LAK on r2SCAN geometries gives a Zn atom (bonded to 4 O at 1.89 to 2.11 Å) (the highest in coupling of 3 such) in amorphous phase of InGaZnO4 (270 K/ps quench) (defect-free, melt-quenched sample 8) (remark: such values missed their lab check; a learned potential made the glass) a ⁶⁷Zn C_Q of 33.0 MHz.
TASK gives a Si dangling bond (backed by two Si and one O) near the interface of SiO2 on Si(001) (1.3 Å into the Si from interface 1) (remark: one site in one model; the same calculation in HSE06 failed its lab check) a thermodynamic transition level ε(0/-1) relative to the Si valence band maximum of 1.00 eV.
transition-state theory on RPBE//r2SCAN+rVV10 gives the etch step (*Ge)2(*GeH)GeH + CF2(g) → (*Ge)(*GeH)GeH-CF2-*Ge (CF2 inserting into the Ge-Ge back bond) on (2×1)-reconstructed Ge(100) surface with each dimer atom capped by a single H (computational cell spanning 1.28 nm² in the surface plane) (remark: r2SCAN+rVV10 missed its lab check on barriers) a log10 of the reaction rate per free site in s⁻¹ from the gas phase at 1 Torr and 25 °C of -14.0, a log10 of the reaction rate per free site in s⁻¹ from the gas phase at 1 Torr and 250 °C of -7.6 and a log10 of the reaction rate per free site in s⁻¹ from the gas phase at 1 Torr and 600 °C of -4.0.
B2GP-PLYP-D3(BJ)//ωB97X-D3(BJ) gives Fe(OH)2 → Fe(OH) + OH (gas phase) (remark: not checked against measurements; a ground state's spin is unsure) a 0 K bond dissociation energy of 4.56 eV.